Compound & Space group & Case & Theory & Remark & Result \\
\hline
ordered ZnTe$_{0.25}$Se$_{0.75}$ & R3m & B$_\text{i}$ center & r2SCAN+rVV10 & with the framework broken & B binding energy (one added atom) -4.14 eV \\
Ta$_6$Al$_7$ & R$\bar{3}$m & B$_\text{i}$ center & r2SCAN & - & B binding energy (one added atom) -1.25 eV; change in cell volume induced by one extra boron atom 10.8 Å3; Δμ$_{tot}$ of the cell upon incorporation of a single B atom 0.00 μ_B \\
HfZr$_2$C$_2$ & C2/c & B$_\text{i}$ center & r2SCAN & - & B binding energy (one added atom) 1.34 eV; change in cell volume induced by one extra boron atom 3.8 Å3; Δμ$_{tot}$ of the cell upon incorporation of a single B atom 0.00 μ_B \\
ordered ZnTe$_{0.5}$Se$_{0.5}$ & R3m & B$_\text{i}$ center & r2SCAN+rVV10 & - & B binding energy (one added atom) -3.84 eV; change in cell volume induced by one extra boron atom 19.0 Å3; Δμ$_{tot}$ of the cell upon incorporation of a single B atom 1 μ_B \\
YHf$_3$N$_4$ & P6$_3$/mmc & B$_\text{i}$ center & r2SCAN & with one N atom pushed out of its site & B binding energy (one added atom) -2.83 eV; change in cell volume induced by one extra boron atom 14.8 Å3 \\
Hf$_{12}$ZrN$_7$ & R$\bar{3}$ & B$_\text{i}$ center & r2SCAN & - & B binding energy (one added atom) 1.88 eV; change in cell volume induced by one extra boron atom 5.7 Å3; Δμ$_{tot}$ of the cell upon incorporation of a single B atom 0.00 μ_B \\
HfTa$_2$N & P4/nmm & B$_\text{i}$ center & r2SCAN & sensitive to the k-mesh & B binding energy (one added atom) 0.63 eV \\
CaPd$_6$Bi & P4/mmm & B$_\text{i}$ center & r2SCAN & - & B binding energy (one added atom) 1.47 eV; change in cell volume induced by one extra boron atom 8.7 Å3; Δμ$_{tot}$ of the cell upon incorporation of a single B atom 0.00 μ_B \\